Formula & Case & Method & Remark & Result \\
\hline
rock-salt MgO with 1 Nb and 3 Li on Mg sites in a 16-formula-unit supercell & lowest arrangement found, stress-free, space group Fmm2, pseudocubic axes a ≤ b ≤ c & r2SCAN+rVV10 & not checked against measurements; includes local shifts around the defects & mean polar off-centring of magnesium along the a axis 0.000 Å; mean polar displacement Δ_Mg along b 0.006 Å; average polar displacement of Mg along c 0.006 Å; ionic polarisation using formal charges 1.2 μC/cm2 \\
rock-salt MgO with 6 Be for Mg in 16 formula units & one quasi-random cell, stress-free, space group P1, pseudocubic axes a ≤ b ≤ c & r2SCAN+rVV10 & not checked against measurements; the rock-salt cell is probably only metastable; the rock-salt cell is far from its ideal form; includes local shifts around the defects & mean polar off-centring of magnesium along the a axis 0.001 Å; average polar displacement of Mg along c 0.056 Å; ionic polarisation using formal charges 18.1 μC/cm2 \\